First-principles data

vacancy-compensated Lu-doped Pca2₁ Hf₀.₅Zr₀.₅O₂, Lu on 6.25% of cation sites and vacancies on 1.56% of O sites, (111)-oriented film at +2% epitaxial strain, biaxial, one Hf₁₅Zr₁₅Lu₂O₆₃ special quasirandom structure, uniform switching in which polar layers become spacers and vice versa by HSE06 on r2SCAN+rVV10 geometries (remark: not checked against measurements) → ferroelectric switching energy barrier 29.6 meV per formula unit
beta-Ga2O3 in C2/m, Li on Ga's site next to a vacancy of O, on the Ga site with 4 O neighbours at a mean 1.84 Å and the O site with 3 Ga neighbours at a mean 1.91 Å, net spin 2 μB at charge +2 and 1 μB at charge +1 by HISS (remark: the host also self-traps holes; such barriers missed their lab check, and real ones can be far lower) → hole capture barrier E_b (classical, CCD, initial charge state q = +1) 0.00 eV, Marcus barrier for hole capture in charge state +1 0.01 eV
vacuum-separated ZrO₂ (-111) slab containing 6 cation layers and constructed from the monoclinic structure (space group P21/c), with 2 H2O taken up on each face, doped with 1 La for Zr and 1 interstitial H per 44 Å² cell, dopants in the outermost cation layer by r2SCAN+rVV10 (remark: not checked against measurements; sensitive to the arrangement of H; the k-mesh can miss a band edge) → IP (surface near the dopants) 5.93 eV, IP (far surface) 6.61 eV, E_vac − E_CBM at the surface near the dopants 1.72 eV, electron affinity (E_vac − E_C), far face 2.40 eV, theoretical energy gap (counting any surface states) 4.21 eV
SiHBr₃(a) → SiHBr₂(a) + Br(a) on the W(110) facet by optB88-vdW//rev-vdW-DF2 (remark: not checked against measurements) → energy change of the surface reaction, each species adsorbed on its own -2.85 eV
single tungsten adatom on Cu(100) whose surface layer is a quarter Au by r2SCAN+rVV10 (remark: this method missed its lab check on metal adatoms; a lower site may have been missed; functionals disagree on its spin; the added element's arrangement is assumed; one such structure, met by chance) → E_ads relative to the isolated atom, incorporated or surface-restructured configuration -5.064 eV
α-cristobalite SiO2(101) with 4.9 single silanols per nm², gain peak (mostly the O-H stretch of hydrogen-bonded OH bonded to Si) in the infrared difference spectrum (after less before, reacting groups only, field normal to the surface, 20 cm-1 line width) of the step O-SiMe3* + WF6 → O-WF5* + SiMe3F (earlier: SiMe3(NMe2) binds at O-H and loses NMe2 as HNMe2), 1.6 nm² cell by r2SCAN+rVV10 (remark: not checked against measurements; the product may have lower forms) → IR intensity increase ΔI per cell, as one line of the same peak height 20 km/mol
S substituting for Si near the interface between Si₃N₄ and Si(001), in the silicon, 3.3 Å away from interface 1 by HISS (remark: one site in one model; the same calculation in HSE06 missed its lab check) → thermodynamic charge-state transition energy (+2/+1) from the top of the silicon valence band 1.15 eV, thermodynamic charge-state transition energy (+1/0) from the top of the silicon valence band 1.33 eV
In₃AlAs₄ (indium aluminum arsenide) in P-43m, no. 215, Ar at an interstitial site, ordered compound, μ_i set to the pure elements by rev-vdW-DF2 with HSE06 band edges (remark: a lower state may be missing; not checked against measurements) → defect formation energy at mid-gap 3.15 eV, ground-state defect charge for E_F − E_V = E_g/2 0.00 e
amorphous Al₂O₃ with a surface OH density of 7.2 nm⁻², C atom (bonded to 2 H, N and C; one of 4 alike) of intact adsorbed Hf(NEtMe)4, surface coverage 0.45 nm⁻² by r2SCAN+rVV10 (remark: one small patch, and a learned potential made the glass; the surface is metastable, as it has a lower form; at best metastable, as a reacted form is lower) → interatomic distance between bonded C and H atoms 1.10 angstrom, interatomic distance between bonded C and N atoms 1.49 angstrom, r(C-C) 1.52 angstrom, perpendicular height above the outermost heavy atom of the adsorbate-free substrate 0.5 angstrom
CdTe (cadmium telluride) in F-43m, no. 216, In substituting for Cd at the Te core of a 30° Shockley partial, Burgers vector 1/6⟨112⟩, line direction ⟨110⟩, glide plane (111), lowest-energy core found, one defect per 18.5 Å of line by HSE06 on r2SCAN geometries (remark: the same calculation in r2SCAN missed its lab check in Si; includes the potential of a charged line, which depends on the cell) → dislocation binding energy of the defect with charge +1, positive if attractive 0.52 eV
pristine Al(111), ordered monolayer of the phosphonic acid C6H7O3P (R-PO(OH)2 → RPO3* + H2, R = phenyl), packing density 4.84 molecules/nm², 2 per supercell by optB88-vdW on rev-vdW-DF2 geometries (remark: not checked against measurements; noisy by about 0.05 eV) → φ (uncoated substrate) 4.23 eV
bixbyite In2O3 in Ia-3, Zr on In's site next to interstitial O, charge -1, on the In site with 6 O at 2.13 to 2.23 Å by r2SCAN meta-GGA → q_Bader(O) for one atom 3.3 Å from the defect center -1.31 e, O Bader charge averaged over 2 atoms located 3.4 Å from the center of the defect -1.28 e, q_Bader(In) for one atom 3.5 Å from the defect center 1.93 e, q_Bader(O) for one atom 3.6 Å from the defect center -1.29 e
breaking of the Ti-O bond in a cluster model of TiO₂, Ti(OH)₃-OTi(OH)₃, on reaction with HF in the aqueous phase, no further explicit waters, etchant at 1 mol/L, an alternative to the lowest path found, a path on which the metal first binds the new group by ωB97M-V/SMD//B3LYP-D4 (remark: this method missed its lab check; the metal has fewer neighbors than in many solids, so may react far more easily than its film; the metal may hold too few waters; ωB97M-V's barriers on metals are below measured ones; forms with a further bridge, which can be much lower, were left out) → largest free energy barrier at 25 °C measured from the reactants or any preceding minimum 71.0 kJ mol⁻¹
Ru(Me-amd)2(CO)2 adsorbed on Ru(10-15) precovered with 1.8 Me-amd per nm², 1.69 nm² cell, Me-amd: N,N'-dimethylacetamidinate by rev-vdW-DF2 → shortest Ru-Ru bond length at the adsorbate/surface interface 2.69 angstrom, minimum adsorbate–surface N–Ru distance 2.06 angstrom, minimum adsorbate–surface C–Ru distance 2.04 angstrom, minimum adsorbate–surface O–Ru distance 2.11 angstrom, longest Ru–N bond in the adsorbed species 2.39 angstrom, longest C–N bond in the adsorbed species 1.46 angstrom
HI* + O* → OH* + I* step on the Al-terminated (10-11) facet of Ni₂Al₃ by harmonic transition-state theory on rev-vdW-DF2 (remark: this method missed its lab check on barriers) → log10 k_fwd (s⁻¹ per site, unit coverages) at 200 °C 10.5, log10 k_fwd (s⁻¹ per site, unit coverages) at 300 °C 10.8, log10 k_fwd (s⁻¹ per site, unit coverages) at 400 °C 11.0, log10 of the site-normalized backward rate constant in s⁻¹ at unit coverages, 300 °C -0.4
Ir in Fm-3m, no. 225, brittle cleavage on a (111) plane containing an interstitial helium layer, He coverage 3.91 atoms nm⁻² or 1 per 4 primitive 1×1 cells of the plane, no net cell charge, cut through a 2.22 Å interlayer gap, He embedded in the bulk before separation by r2SCAN meta-GGA → Bader charge on He -0.09 e, closest He-Ir contact 1.757 angstrom, out-of-plane expansion at the sheet 0.30 angstrom
AlN (aluminum nitride), Mn-on-Al substitution, charge -1, spin 5/2, about C3v symmetry, nucleus: N with 3 Al at 1.84 to 1.85 Å and 1 Mn at 2.06 Å, 2.06 Å from the atom with the most spin, mean of 3 alike by r2SCAN on HSE06 geometries (remark: in a test radical the isotropic part was over 25% off the all-electron value) → isotropic ¹⁴N hfcc 1.61 MHz, dipolar hyperfine coupling T of ¹⁴N (A∥ = A_iso + 2T) 0.27 MHz
a-In–Ga–Zn–O with cation ratio In:Ga:Zn = 4:1:1, O atom (bonded to 4 In at 2.15 to 2.18 Å), defect-free quenched configuration #6 by LAK on r2SCAN geometries (remark: such values missed their lab check; a learned potential made the glass) → C_Q (e²qQ/h) of ¹⁷O 2.23 MHz
o-HfO₂ in Pca2₁, no. 29, H–Ti complex (Hᵢ–Ti_Hf), charge -3, spin 1, about C1 symmetry, nucleus: O with 2 Hf at 1.99 to 2.06 Å and 1 Ti at 2.21 Å, 2.21 Å from the atom with the most spin by r2SCAN on HSE06 geometries (remark: the electron may be partly the host's own; in a test radical the isotropic part was over 25% off the all-electron value) → a_iso(¹⁷O) -0.50 MHz, ¹⁷O anisotropic HFCC A_aniso (A∥ = A_iso + 2A_aniso) -0.67 MHz
amorphous Al2O3 on amorphous InGaZn4O7, Zn atom (bonded to 3 O at 1.86 to 1.93 Å; 2.6 Å from the defect's centre; 1.1 Å into the amorphous InGaZn4O7 from the interface) at an O vacancy (charge +2; 2.2 Å into the amorphous InGaZn4O7 from the interface) in a stack by HSE06 ΔSCF (remark: atoms' shifts narrowly missed their lab check; one small model of the interface) → Zn 2p core-level shift (CLS) referenced to the same atom in the defect-free cell 1.40 eV
gaseous Br2, name: bromine by binary-encounter-Bethe (BEB) theory on G0W0 levels//ωB97X-D3(BJ) (remark: not checked against measurements) → Maxwellian EII rate coefficient at kT_e = 2 eV 2.5e-16 m³/s, Maxwellian EII rate coefficient at kT_e = 3 eV 2.2e-15 m³/s, Maxwellian EII rate coefficient at kT_e = 5 eV 1.4e-14 m³/s, Maxwellian EII rate coefficient at kT_e = 10 eV 6.7e-14 m³/s
the gas-phase protolysis TaClI4 + HCl → TaCl2I3 + HI by transition-state theory with Eckart tunneling on r2SCAN-D4//ωB97X-D3(BJ) (remark: the same calculation in ωB97M-V missed its lab check on rates) → log10(k_∞/cm³ molecule⁻¹ s⁻¹) at 100 °C -14.3, log10(k_∞/cm³ molecule⁻¹ s⁻¹) at 200 °C -14.1, log10(k_∞/cm³ molecule⁻¹ s⁻¹) at 300 °C -13.8, log10(k_∞/cm³ molecule⁻¹ s⁻¹) at 400 °C -13.7
aqueous cleavage of the Si-O bond of Si(OH)3-OB(OH)3⁻ (a cluster model of borosilicate glass) by water (helped by NH3), 1 M etchant, 3 more waters treated explicitly, associative channel by PBE0-D3(BJ)/SMD//B3LYP-D4 (remark: this method missed its lab check; in ωB97M-V/SMD it lies below a neighboring minimum, so is no barrier from that side) → relative free energy of the second transition structure (H transfer) at 25 °C, with the sum of the isolated reactants set to zero 52.1 kJ mol⁻¹
amorphous In-Ga oxide (In:Ga = 3:1), In atom (with a share of the trapped electrons; neighbours O at 2.04, 2.10, 2.12, 2.24 and 2.37 Å; nearest metal Ga at 3.12 Å; 2.25 Å from the defect) at an O vacancy (charge 0; the missing O was bonded to 2 In and 2 Ga; nearest metals Ga at 1.7 Å, In at 2.3 Å, Ga at 2.4 Å, In at 2.5 Å and Ga at 3.5 Å) by HSE06 ΔSCF on r2SCAN geometries (remark: not checked against measurements; a learned potential made the glass; the structure isn't a minimum in HSE06; it may ionize in a larger cell) → ΔE_B(In 3d) with respect to the pristine-film In average -0.31 eV
perovskite BaZrO3 with 1 In for Zr and 1 Nb for Zr in 8 formula units, lowest arrangement found, stress-free, space group P-1, pseudocubic axes a ≤ b ≤ c by DFT (PBEsol) (remark: the same calculation in r2SCAN+rVV10 missed its lab check; its symmetry isn't settled) → frequency of the soft mode polarized along a 82 cm-1, soft-mode frequency (E ∥ b) 105 cm-1, polar soft-mode frequency ω_SM along c 86 cm-1, soft-mode dielectric strength normalised to the sum over all polar phonons (E ∥ a) 0.11, soft-mode dielectric strength normalised to the sum over all polar phonons (E ∥ b) 0.51, proportion of the ionic dielectric response along c arising from the soft phonon 0.19
In replacing Hf near the interface of an amorphous HfO₂ layer on amorphous In₂O₃, 5.4 Å deep into the amorphous HfO₂ from interface 1, 7-fold coordinated by O, Fermi level at a-In₂O₃ VBM, tetragonal In and hcp Hf as references by HSE06 hybrid DFT (remark: one site in one model; a hybrid's energy for a metal is a doubtful reference; not checked against measurements) → E_f (q = 0) 8.09 eV, E_f (q = -1) 8.82 eV
reaction Rh(acac)(cod)* + O* → Rh(cyclo[CCH2CH2CHCHCH2CH2CH])(acac)* + OH* on Rh(211), acac: acetylacetonate, cod: 1,5-cyclooctadiene by harmonic transition-state theory on optB88-vdW//rev-vdW-DF2 (remark: the same calculation in rev-vdW-DF2 missed its lab check on barriers) → log10 k_fwd (s⁻¹ per site, unit coverages) at 200 °C 1.1, log10 k_fwd (s⁻¹ per site, unit coverages) at 300 °C 3.4, log10 k_fwd (s⁻¹ per site, unit coverages) at 400 °C 4.9
rhombohedral perovskite LaAlO₃, diffusion of interstitial P, path: the lowest for long-range travel, charge -1 by r2SCAN meta-GGA (remark: depends on the cell's size; not checked against measurements) → migration energy ΔE_m 1.24 eV
monoclinic (P21/c) ZrO2 with Si on 3.12% of the cation sites and Ti on 3.12% of the cation sites, stress-free, one quasi-random Zr30SiTiO64 cell by r2SCAN+rVV10 (remark: not checked against measurements) → theoretical energy gap (counting any defect levels) 3.51 eV
bare bixbyite Y2O3(111), etch step CH3Cl(g) → CH3 (on 1 O) + Cl (on 3 Y) (CH3Cl breaking its C-Cl bond), 1.94 nm² cell by transition-state theory on rev-vdW-DF2//r2SCAN+rVV10 (remark: not checked against measurements; a lower path may exist) → log10 of the reaction rate per free site in s⁻¹ from the gas phase at 1 Torr and 250 °C -2.3, log10 of the reaction rate per free site in s⁻¹ from the gas phase at 1 Torr and 600 °C -0.1, log10 of the forward rate constant (s⁻¹) at 25 °C, starting from the adsorbed reactant -8.6, log10 of the forward rate constant (s⁻¹) at 250 °C, starting from the adsorbed reactant 0.5, log10 of the forward rate constant (s⁻¹) at 600 °C, starting from the adsorbed reactant 5.4
hydrogen-free silicon oxycarbide glass with 9 atomic percent carbon (simulated as Si₄₂C₁₀O₆₄), reaction Si-C + HCl → Si-Cl + H-C of one molecule with one Si-C bond, attack at Si with 3 O and 1 C nearest neighbors, breaking a typical 1.89 Å bond to C, which has 4 Si neighbors and bond angles of 107°, 114° and 117° with that bond by r2SCAN+rVV10 (remark: barely checked against measurements; the glass is a bond-switching model; probably about 0.2 eV too low, to judge by coupled cluster on molecules) → saddle-point energy (isolated molecule + pristine glass taken as zero) 2.71 eV, ΔE‡ relative to the molecule's lowest minimum beside the bond 1.79 eV
H-covered AlN(0001)-2×2 with N adatoms, neutral B atom on Al's site, 1.00 nm² cell by r2SCAN+rVV10 (remark: this method missed its lab check) → segregation energy E(covered top-layer site) − E(atomic layer 5) -0.93 eV